Relaxed structures from a DFT study of Hf on Ga's site near the interface of amorphous HfO2 on amorphous InGa3Zn2O8

They can include metastable forms and reference structures, such as a clean host or a free molecule. Learned potentials proposed many of the starting structures, and made any amorphous part.

A periodic cell (Ga29Hf41In10O160Zn20, charge +1), relaxed in r2SCAN:
260
Lattice="11 0 0 0 11 0 0 0 25.96" pbc="T T T"
Ga 0.916 4.769 0.178
O 1.429 1.011 0.462
O 4.254 10.985 0.553
O 4.514 5.734 0.749
O 0.689 8.033 0.666
Hf 1.855 9.716 0.727
Zn 4.589 1.929 0.795
O 3.544 8.436 0.848
O 10.247 5.822 0.951
In 9.512 2.562 1.109
O 7.419 9.986 1.355
Zn 7.107 0.905 1.707
O 1.813 5.518 1.658
O 7.146 5.878 1.717
Zn 6.97 7.931 1.796
In 9.424 9.902 1.927
O 0.394 10.357 2.01
Zn 5.671 4.61 2.101
Ga 4.476 9.896 2.107
O 3.243 2.237 2.208
Ga 0.46 6.79 2.191
Ga 1.558 1.346 2.306
O 6.039 2.574 2.302
O 0.491 2.958 2.367
In 3.435 6.837 2.419
O 8.957 7.831 2.382
O 9.049 1.006 2.559
O 8.78 3.792 2.599
Ga 8.851 5.665 2.569
O 2.752 10.357 2.635
Zn 2.621 3.989 2.669
O 5.101 8.21 2.932
O 5.58 0.074 3.135
O 1.609 7.919 3.088
O 4.234 4.996 3.407
O 10.568 5.811 3.532
Zn 4.61 1.812 3.588
Ga 1.181 9.678 3.706
Zn 7.622 2.81 3.755
Ga 0.133 4.075 3.854
O 1.113 0.782 4.096
O 10.131 9.712 4.175
O 8.127 6.075 4.32
In 10.016 0.875 4.548
O 1.871 4.277 4.527
In 8.975 7.965 4.568
Ga 6.668 10.666 4.556
O 7.03 8.899 4.72
Ga 5.377 7.894 4.759
O 3.385 6.95 4.862
O 7.939 1.015 4.997
O 10.162 3.025 5.026
O 6.511 3.583 5.087
O 3.754 2.038 5.239
Ga 3.42 5.1 5.174
O 1.608 9.389 5.522
Ga 7.157 5.196 5.566
O 5.825 6.438 5.737
In 1.969 1.286 5.972
O 5.843 0.243 6.079
Ga 2.692 8.069 6.127
Zn 5.018 2.977 6.308
O 4.515 8.718 6.354
O 9.747 7.901 6.486
O 10.807 0.391 6.568
Zn 10.964 9.39 6.635
Ga 7.422 1.112 6.844
Ga 10.439 3.41 6.809
O 4.002 4.595 6.863
O 1.097 2.711 7.244
Ga 4.71 10.374 7.197
O 7.912 5.203 7.27
O 10.512 5.153 7.319
O 3.004 0.046 7.381
Zn 5.641 7.24 7.441
O 9.09 2.333 7.596
O 6.307 2.364 7.615
Ga 9.106 6.62 7.64
O 1.991 7.479 7.708
O 8.311 10.762 7.81
Ga 9.931 0.635 8.235
O 7.396 7.661 8.226
Zn 0.907 5.911 8.285
O 0.348 9.851 8.645
In 7.697 3.637 8.703
O 5.775 10.414 8.674
Ga 4.162 4.708 8.813
O 4.527 6.699 8.906
Ga 7.446 9.42 8.883
Ga 2.151 10.369 8.883
Zn 1.745 2.679 8.985
O 3.75 2.891 9.12
Zn 5.449 1.603 9.226
O 10.192 6.918 9.225
Ga 2.836 7.436 9.44
O 3.448 9.227 9.524
O 5.986 4.651 9.571
O 2.36 5.497 9.584
O 1.909 0.808 9.948
Ga 10.707 8.71 10.012
O 9.91 1.027 10.063
O 7.18 2.066 10.104
O 8.937 9.346 10.145
In 6.314 6.651 10.212
O 8.863 4.178 10.457
O 6.422 8.832 10.501
O 1.34 7.874 10.589
Ga 4.865 9.921 10.648
O 1.143 3.169 10.741
Ga 9.555 5.889 10.698
O 4.808 0.744 10.793
Ga 8.304 0.934 11.026
Zn 0.491 0.45 11.165
In 3.267 2.027 11.196
O 8.144 6.871 11.2
Ga 1.848 4.839 11.4
Zn 7.243 3.474 11.577
O 3.548 4.056 11.648
O 10.983 5.335 11.682
Ga 7.949 8.812 11.706
O 5.065 6.701 11.879
O 0.075 9.615 11.856
In 10.285 3.144 12.01
O 7.683 10.686 12.221
O 4.493 9.381 12.353
O 8.359 2.103 12.515
Ga 4.734 5.072 12.523
Ga 1.136 8.059 12.489
O 10.979 1.298 12.836
O 2.108 6.338 12.801
O 2.788 0.944 12.905
O 6.239 4.139 12.973
Zn 5.678 8.091 13.178
O 1.294 3.729 13.323
O 10.586 7.417 13.392
O 7.584 8.256 13.398
Zn 10.36 10.406 13.474
Zn 3.454 10.236 13.612
O 9.714 4.201 13.792
Hf 0.252 5.53 13.861
O 2.112 8.627 14.047
Hf 7.425 0.806 14.093
Hf 1.571 1.954 14.101
O 4.289 5.237 14.364
Zn 8.927 7.459 14.528
O 5.742 2.022 14.694
Hf 3.186 6.928 14.687
O 8.918 10.662 14.753
Hf 5.731 4.013 15.034
O 4.92 7.95 14.957
O 0.512 10.762 15.054
O 8.493 2.13 15.346
O 1.669 5.674 15.347
O 6.125 10.61 15.261
O 3.057 2.457 15.481
O 3.299 10.59 15.507
O 7.326 5.06 15.579
O 10.082 5.954 15.605
O 0.435 2.147 15.779
Hf 9.134 4.092 15.787
Hf 9.948 0.829 16.122
Hf 4.612 0.981 16.098
Hf 1.578 9.455 16.135
O 7.962 7.855 16.16
Hf 6.184 8.851 16.401
O 2.71 7.663 16.581
O 0.005 8.105 16.696
O 5.416 3.926 17.014
O 10.973 4.104 17.03
Hf 1.852 2.978 17.144
Hf 0.703 6.202 17.063
O 5.487 7.172 17.528
O 10.128 10.373 17.529
O 5.972 1.193 17.598
O 8.454 4.255 17.699
Hf 9.155 8.48 17.735
Hf 6.872 5.626 17.776
O 9.526 1.81 17.913
O 3.51 1.851 17.873
O 4.956 9.699 17.905
O 7.506 9.687 17.879
O 2.166 10.095 17.877
O 2.207 4.811 18.001
Hf 3.704 8.063 18.4
O 1.055 1.793 18.58
O 8.257 6.828 18.675
Hf 5.306 2.832 18.775
Hf 10.076 3.619 18.875
O 10.775 5.733 18.887
O 1.67 7.481 18.953
Hf 6.415 10.911 19.182
Hf 10.08 0.401 19.284
Hf 2.669 0.49 19.304
O 6.063 4.779 19.386
O 10.16 8.397 19.533
O 3.858 6.471 19.683
O 6.93 2.087 19.799
Hf 1.807 5.594 19.903
O 4.639 0.909 19.973
O 3.256 9.379 20.066
O 8.354 10.782 20.108
O 8.855 4.488 20.223
O 0.801 10.751 20.159
O 0.731 3.89 20.333
O 4.18 3.417 20.383
Hf 9.497 6.444 20.417
O 9.85 2.066 20.524
Hf 1 8.735 20.476
O 6.155 9.667 20.886
Hf 4.789 5.285 21.128
O 2.361 1.584 21.153
O 0.435 6.76 21.247
Hf 7.698 3.184 21.294
O 8.108 7.616 21.324
Hf 0.574 2.314 21.568
O 2.679 5.549 21.732
Hf 4.394 8.95 21.8
Hf 8.095 9.57 21.77
Hf 4.255 1.967 21.921
O 10.259 9.497 21.867
O 6.688 4.832 21.952
O 5.354 7.107 22.003
O 2.304 8.382 22.142
O 4.246 10.894 22.419
O 6.268 2.087 22.5
O 9.198 5.586 22.456
O 4.292 3.929 22.846
Hf 7.291 6.584 22.928
O 8.701 2.797 23.036
Hf 1.641 6.712 23.048
O 0.511 3.466 23.173
O 0.413 0.915 23.31
O 7.254 8.625 23.475
O 8.647 10.726 23.463
Hf 10.62 10.105 23.679
Hf 9.717 4.355 23.94
O 0.213 8.121 23.861
O 4.388 8.856 23.945
O 3.257 1.687 23.957
Hf 7.147 2.136 24.399
O 3.156 6.311 24.357
Hf 3.982 10.787 24.416
O 5.848 5.865 24.471
O 6.089 0.269 24.619
O 0.355 5.725 24.566
Hf 1.406 2.063 24.713
Hf 4.185 4.461 24.705
O 8.551 6.4 24.7
O 1.996 10.147 24.754
Hf 7.473 9.883 25.11
O 8.196 3.781 25.302
Hf 4.66 7.409 25.336
O 5.49 2.996 25.393
Hf 10.206 7.358 25.398
O 2.405 3.775 25.467
O 9.528 9.361 25.523
O 10.819 3.261 25.619
Zn 7.251 5.403 25.821
O 8.176 1.175 25.92
O 6.376 8.256 25.906

A periodic cell (Ga29Hf41In10O160Zn20, charge +1), relaxed in r2SCAN:
260
Lattice="11 0 0 0 11 0 0 0 25.96" pbc="T T T"
Ga 0.908 4.877 0.176
O 0.651 1.355 0.378
O 0.732 7.978 0.64
O 4.316 10.897 0.632
O 4.572 5.639 0.708
Zn 4.706 1.864 0.926
O 3.701 8.284 0.94
Hf 2.018 9.456 0.894
O 10.274 5.874 0.986
In 9.684 2.477 1.062
O 7.49 10.021 1.362
Zn 7.213 0.935 1.668
O 1.85 5.512 1.707
O 7.203 5.855 1.713
Zn 7.1 7.897 1.781
In 9.568 9.925 1.877
Zn 5.717 4.527 2.043
O 0.639 10.451 1.998
O 3.094 2.038 2.109
O 6.162 2.558 2.144
Ga 4.697 9.732 2.084
Ga 1.302 1.36 2.161
Ga 0.502 6.783 2.226
O 9.061 7.877 2.339
O 0.51 3.063 2.401
O 9.202 0.95 2.532
O 8.839 3.726 2.547
Ga 8.901 5.585 2.544
In 3.532 6.718 2.486
Zn 2.64 3.847 2.678
O 3.041 10.217 2.879
O 1.671 8.021 2.958
O 5.272 8.081 2.954
O 5.641 0.022 3.127
O 4.259 4.867 3.38
Zn 3.917 0.976 3.602
Zn 7.546 2.824 3.642
O 10.603 5.839 3.584
Ga 1.289 9.724 3.779
Ga 0.177 4.099 3.924
O 1.161 0.782 4.09
O 10.257 9.703 4.101
O 8.144 6.088 4.277
In 9.119 7.935 4.515
Ga 6.754 10.694 4.528
In 10.054 0.869 4.555
O 1.92 4.165 4.561
O 7.197 8.939 4.734
O 3.282 6.829 4.819
Ga 5.606 7.935 4.766
O 7.994 1.032 4.984
O 10.203 3.016 5.052
O 6.557 3.574 5.058
O 3.702 1.842 5.245
Ga 3.457 5.02 5.168
Ga 7.191 5.186 5.533
O 1.651 9.337 5.57
O 5.826 6.41 5.7
O 5.889 0.213 6.052
In 1.907 1.26 6.063
Zn 5.055 2.846 6.134
Ga 2.747 7.991 6.103
O 4.566 8.681 6.279
O 9.79 7.885 6.47
O 10.836 0.356 6.577
Zn 0.033 9.338 6.698
Ga 7.454 1.103 6.835
Ga 10.428 3.409 6.835
O 4.073 4.478 6.827
Ga 4.729 10.346 7.148
O 7.925 5.191 7.246
O 1.066 2.7 7.314
O 10.523 5.159 7.303
Zn 5.662 7.188 7.425
O 3.024 10.991 7.41
O 6.3 2.341 7.574
O 9.089 2.309 7.595
Ga 9.116 6.615 7.627
O 2.03 7.451 7.705
O 8.332 10.743 7.802
Ga 9.944 0.616 8.244
O 7.411 7.646 8.197
Zn 0.914 5.901 8.292
O 5.78 10.377 8.637
In 7.683 3.617 8.678
O 0.378 9.833 8.667
Ga 4.193 4.649 8.77
O 4.538 6.644 8.873
Ga 7.452 9.403 8.865
Ga 2.191 10.329 8.924
Zn 1.752 2.663 9.034
O 3.755 2.858 9.143
Zn 5.449 1.559 9.184
O 10.199 6.906 9.217
Ga 2.85 7.388 9.448
O 5.998 4.621 9.574
O 2.364 5.464 9.588
O 3.47 9.171 9.569
O 1.934 0.779 9.973
Ga 10.714 8.695 10.027
O 9.914 1.01 10.065
O 7.176 2.042 10.077
O 8.941 9.327 10.136
In 6.31 6.628 10.211
O 8.86 4.162 10.435
O 6.428 8.808 10.485
O 1.343 7.847 10.594
Ga 9.554 5.87 10.684
Ga 4.88 9.889 10.667
O 4.829 0.712 10.774
O 1.129 3.144 10.77
Ga 8.299 0.925 11.018
Zn 0.496 0.451 11.172
In 3.304 1.998 11.216
O 8.142 6.852 11.183
Ga 1.842 4.812 11.412
Zn 7.218 3.465 11.547
O 3.541 4.03 11.674
O 10.977 5.326 11.684
Ga 7.952 8.797 11.696
O 5.048 6.697 11.867
O 0.084 9.606 11.857
In 10.264 3.141 12.02
O 7.686 10.672 12.213
O 4.532 9.387 12.385
O 8.337 2.101 12.501
Ga 4.72 5.07 12.526
Ga 1.141 8.046 12.493
O 10.961 1.292 12.837
O 2.11 6.326 12.812
O 2.789 0.932 12.921
O 6.237 4.146 12.96
Zn 5.688 8.066 13.192
O 1.281 3.723 13.336
O 10.589 7.414 13.395
O 7.593 8.234 13.386
Zn 10.361 10.397 13.474
Zn 3.461 10.224 13.629
O 9.702 4.205 13.798
Hf 0.249 5.526 13.866
Hf 7.412 0.804 14.086
Hf 1.552 1.941 14.105
O 2.113 8.626 14.051
O 4.295 5.244 14.372
Zn 8.923 7.446 14.535
O 5.727 2.03 14.686
Hf 3.181 6.93 14.704
O 8.916 10.671 14.742
Hf 5.747 4.022 15.027
O 4.918 7.949 14.968
O 0.525 10.794 15.05
O 8.467 2.137 15.336
O 6.117 10.619 15.264
O 1.663 5.676 15.36
O 3.031 2.448 15.487
O 3.301 10.583 15.524
O 7.334 5.072 15.579
O 10.074 5.961 15.607
O 0.399 2.189 15.769
Hf 9.135 4.091 15.796
Hf 9.936 0.848 16.11
Hf 4.597 1 16.096
Hf 1.57 9.471 16.148
O 7.949 7.881 16.156
Hf 6.17 8.866 16.416
O 2.701 7.678 16.596
O 10.995 8.119 16.696
O 5.411 3.941 17.009
O 10.962 4.13 17.045
Hf 1.833 3.004 17.143
Hf 0.692 6.219 17.071
O 5.477 7.185 17.542
O 10.122 10.39 17.51
O 5.944 1.208 17.599
O 8.444 4.269 17.706
Hf 9.14 8.501 17.73
Hf 6.859 5.635 17.782
O 9.514 1.829 17.895
O 3.493 1.881 17.88
O 4.945 9.709 17.928
O 7.495 9.708 17.887
O 2.144 10.118 17.889
O 2.192 4.834 18.014
Hf 3.694 8.077 18.421
O 1.041 1.821 18.577
O 8.252 6.849 18.666
Hf 5.28 2.854 18.779
Hf 10.063 3.643 18.884
O 10.768 5.764 18.901
O 1.661 7.515 18.973
Hf 6.392 10.937 19.191
Hf 10.055 0.413 19.267
Hf 2.657 0.52 19.308
O 6.06 4.787 19.393
O 10.148 8.445 19.535
O 3.842 6.474 19.688
O 6.912 2.101 19.78
Hf 1.789 5.624 19.918
O 4.619 0.937 19.984
O 3.241 9.409 20.085
O 8.332 10.809 20.111
O 8.85 4.523 20.233
O 0.774 10.795 20.173
O 0.72 3.915 20.342
O 4.172 3.447 20.403
Hf 9.48 6.496 20.418
O 9.836 2.086 20.484
Hf 0.986 8.775 20.49
O 6.124 9.726 20.916
O 2.352 1.615 21.144
Hf 4.76 5.315 21.159
Hf 7.656 3.227 21.266
O 0.425 6.812 21.262
O 8.056 7.675 21.289
Hf 0.55 2.31 21.536
O 2.661 5.596 21.752
Hf 4.367 9.019 21.839
Hf 8.069 9.614 21.78
O 6.665 4.876 21.947
O 10.216 9.534 21.896
Hf 4.223 2.007 21.954
O 5.315 7.16 22.025
O 2.286 8.455 22.171
O 9.171 5.695 22.426
O 6.247 2.113 22.485
O 4.215 10.946 22.482
O 4.264 3.954 22.87
Hf 7.279 6.632 22.908
O 8.708 2.829 22.965
O 0.469 3.479 23.146
Hf 1.641 6.772 23.069
O 0.438 0.914 23.26
O 7.248 8.656 23.496
O 8.613 10.772 23.491
Hf 10.574 10.172 23.708
Hf 9.649 4.415 23.904
O 0.232 8.223 23.896
O 3.178 1.718 24.021
O 4.346 8.91 24.006
Hf 7.142 2.161 24.374
O 5.852 5.883 24.436
O 3.142 6.339 24.39
O 0.343 5.813 24.528
Hf 3.964 10.862 24.499
O 6.074 0.291 24.664
Hf 1.28 2.201 24.66
O 8.553 6.433 24.697
Hf 4.167 4.433 24.764
O 8.067 3.851 25.141
Hf 7.466 9.92 25.142
O 2.042 10.254 25.068
Hf 4.713 7.392 25.282
O 5.439 2.944 25.379
Hf 10.195 7.391 25.388
O 10.698 3.531 25.549
O 2.353 3.826 25.484
O 9.539 9.399 25.564
Zn 7.226 5.438 25.812
O 8.235 1.226 25.875
O 6.402 8.272 25.942

A periodic cell (Ga29Hf41In10O160Zn20, net moment 1 μB), relaxed in r2SCAN:
260
Lattice="11 0 0 0 11 0 0 0 25.96" pbc="T T T"
Ga 0.903 4.872 0.183
O 0.654 1.357 0.365
O 0.741 7.974 0.627
O 4.311 10.891 0.621
O 4.576 5.627 0.686
Zn 4.714 1.861 0.931
O 3.704 8.276 0.936
Hf 2.025 9.454 0.895
O 10.283 5.867 0.976
In 9.68 2.478 1.061
O 7.497 10.014 1.35
Zn 7.22 0.931 1.677
O 1.855 5.515 1.702
O 7.202 5.862 1.707
Zn 7.104 7.903 1.782
In 9.573 9.922 1.885
O 0.644 10.455 1.983
O 3.095 2.04 2.097
O 6.168 2.565 2.128
Zn 5.723 4.532 2.057
Ga 4.705 9.734 2.084
Ga 1.301 1.365 2.155
Ga 0.504 6.787 2.223
O 9.076 7.867 2.322
O 0.508 3.07 2.384
O 9.201 0.951 2.523
O 8.834 3.732 2.538
Ga 8.898 5.59 2.547
In 3.528 6.727 2.507
Zn 2.65 3.848 2.676
O 1.671 8.032 2.944
O 3.046 10.217 2.87
O 5.279 8.082 2.95
O 5.649 0.031 3.114
O 4.261 4.875 3.377
Zn 3.916 0.978 3.598
Zn 7.552 2.817 3.644
O 10.607 5.841 3.579
Ga 1.293 9.733 3.78
Ga 0.181 4.098 3.92
O 1.167 0.787 4.078
O 10.266 9.705 4.088
O 8.142 6.096 4.272
In 9.136 7.935 4.515
Ga 6.763 10.707 4.522
In 10.058 0.872 4.56
O 1.925 4.147 4.552
O 7.218 8.951 4.72
O 3.241 6.815 4.822
Ga 5.632 7.952 4.765
O 7.994 1.053 4.979
O 10.199 3.025 5.048
O 6.548 3.584 5.043
O 3.712 1.842 5.24
Ga 3.453 5.014 5.176
Ga 7.186 5.191 5.529
O 1.653 9.34 5.57
O 5.816 6.414 5.691
O 5.901 0.207 6.054
In 1.912 1.272 6.065
Zn 5.061 2.85 6.131
Ga 2.745 7.991 6.108
O 4.567 8.681 6.275
O 9.79 7.898 6.478
O 10.84 0.364 6.582
Zn 0.037 9.348 6.706
Ga 7.46 1.11 6.835
Ga 10.429 3.418 6.833
O 4.073 4.476 6.836
Ga 4.731 10.348 7.146
O 7.911 5.202 7.247
O 1.074 2.723 7.312
O 10.516 5.172 7.296
Zn 5.654 7.191 7.421
O 3.028 10.998 7.418
O 6.3 2.345 7.575
O 9.094 2.317 7.601
Ga 9.114 6.62 7.626
O 2.029 7.459 7.717
O 8.334 10.754 7.815
O 7.402 7.65 8.208
Ga 9.947 0.627 8.254
Zn 0.916 5.904 8.283
O 5.774 10.383 8.646
In 7.683 3.624 8.676
O 0.378 9.842 8.679
Ga 4.195 4.644 8.776
O 4.539 6.64 8.879
Ga 7.45 9.41 8.87
Ga 2.194 10.332 8.927
Zn 1.746 2.658 9.038
Zn 5.451 1.544 9.181
O 3.755 2.853 9.155
O 10.198 6.91 9.223
Ga 2.85 7.389 9.457
O 5.999 4.613 9.606
O 2.359 5.466 9.597
O 3.468 9.172 9.586
O 1.941 0.779 9.989
Ga 10.713 8.694 10.027
O 9.912 1.022 10.084
O 7.176 2.041 10.075
O 8.942 9.332 10.147
In 6.315 6.634 10.205
O 8.861 4.16 10.449
O 6.428 8.814 10.498
O 1.341 7.85 10.606
Ga 9.553 5.873 10.683
Ga 4.879 9.892 10.674
O 4.849 0.716 10.796
O 1.119 3.145 10.777
Ga 8.289 0.921 11.021
Zn 0.494 0.454 11.18
In 3.315 1.999 11.213
O 8.143 6.853 11.198
Ga 1.837 4.813 11.408
Zn 7.196 3.465 11.533
O 3.534 4.031 11.686
O 10.977 5.334 11.692
Ga 7.953 8.794 11.702
O 5.055 6.7 11.871
O 0.086 9.614 11.871
In 10.249 3.138 12.005
O 7.687 10.671 12.227
O 4.525 9.388 12.394
O 8.317 2.102 12.509
Ga 4.722 5.073 12.521
Ga 1.14 8.055 12.498
O 2.11 6.336 12.823
O 2.796 0.944 12.931
O 10.96 1.303 12.853
O 6.233 4.142 12.966
Zn 5.686 8.068 13.193
O 1.292 3.739 13.343
O 10.591 7.421 13.41
O 7.589 8.239 13.397
Zn 10.352 10.4 13.477
Zn 3.456 10.231 13.632
O 9.708 4.198 13.801
Hf 0.247 5.529 13.864
Hf 7.412 0.809 14.083
Hf 1.556 1.961 14.098
O 2.112 8.631 14.064
O 4.291 5.245 14.371
Zn 8.924 7.455 14.536
O 5.728 2.029 14.689
Hf 3.177 6.928 14.702
O 8.907 10.671 14.75
Hf 5.736 4.021 15.026
O 4.915 7.947 14.973
O 0.507 10.771 15.062
O 8.473 2.139 15.339
O 6.11 10.618 15.268
O 1.66 5.676 15.362
O 3.041 2.461 15.49
O 3.295 10.589 15.53
O 7.324 5.072 15.58
O 10.07 5.961 15.61
O 0.419 2.168 15.777
Hf 9.127 4.096 15.791
Hf 9.937 0.844 16.111
Hf 4.597 1 16.096
Hf 1.57 9.465 16.146
O 7.946 7.88 16.158
Hf 6.166 8.865 16.414
O 2.699 7.671 16.601
O 10.993 8.116 16.703
O 5.409 3.937 17.012
O 10.96 4.121 17.038
Hf 1.835 2.998 17.145
Hf 0.688 6.215 17.069
O 5.475 7.182 17.545
O 10.11 10.387 17.515
O 5.943 1.204 17.599
O 8.441 4.266 17.704
Hf 9.136 8.497 17.732
Hf 6.854 5.631 17.782
O 9.516 1.826 17.897
O 3.492 1.874 17.882
O 4.941 9.705 17.929
O 7.489 9.701 17.891
O 2.14 10.111 17.892
O 2.188 4.83 18.012
Hf 3.691 8.073 18.422
O 1.041 1.813 18.58
O 8.249 6.843 18.665
Hf 5.279 2.848 18.781
Hf 10.061 3.639 18.879
O 10.764 5.759 18.897
O 1.659 7.511 18.976
Hf 6.391 10.934 19.193
Hf 10.056 0.411 19.268
Hf 2.658 0.512 19.31
O 6.058 4.782 19.394
O 10.146 8.439 19.535
O 3.839 6.467 19.686
O 6.914 2.097 19.776
Hf 1.787 5.621 19.918
O 4.62 0.932 19.982
O 3.241 9.406 20.086
O 8.334 10.807 20.11
O 8.849 4.519 20.229
O 0.774 10.79 20.176
O 0.718 3.91 20.336
O 4.17 3.443 20.402
Hf 9.479 6.491 20.417
O 9.834 2.084 20.483
Hf 0.984 8.77 20.494
O 6.125 9.723 20.916
O 2.353 1.613 21.14
Hf 4.758 5.309 21.163
Hf 7.656 3.223 21.265
O 0.424 6.805 21.259
O 8.055 7.67 21.283
Hf 0.549 2.306 21.533
O 2.658 5.589 21.75
Hf 4.367 9.014 21.841
Hf 8.074 9.608 21.779
O 6.665 4.872 21.944
O 10.221 9.524 21.894
Hf 4.22 2.005 21.96
O 5.315 7.156 22.017
O 2.285 8.448 22.167
O 9.17 5.692 22.419
O 6.246 2.108 22.476
O 4.211 10.942 22.476
O 4.267 3.955 22.869
Hf 7.28 6.629 22.908
O 8.706 2.829 22.962
O 0.466 3.479 23.137
Hf 1.641 6.764 23.072
O 0.436 0.912 23.253
O 7.255 8.652 23.49
O 8.619 10.769 23.48
Hf 10.58 10.165 23.709
Hf 9.646 4.416 23.906
O 0.234 8.215 23.89
O 3.176 1.713 24.01
O 4.346 8.905 24.001
Hf 7.138 2.156 24.372
O 5.858 5.883 24.425
O 3.147 6.339 24.379
O 0.342 5.807 24.522
Hf 3.96 10.856 24.497
O 6.072 0.283 24.648
Hf 1.278 2.202 24.654
O 8.559 6.421 24.691
Hf 4.169 4.431 24.772
O 8.063 3.847 25.138
Hf 7.471 9.923 25.14
O 2.038 10.246 25.058
Hf 4.716 7.387 25.287
O 5.436 2.933 25.362
Hf 10.198 7.389 25.39
O 10.694 3.527 25.539
O 2.349 3.827 25.473
O 9.544 9.395 25.546
Zn 7.222 5.434 25.812
O 8.23 1.214 25.859
O 6.408 8.268 25.929
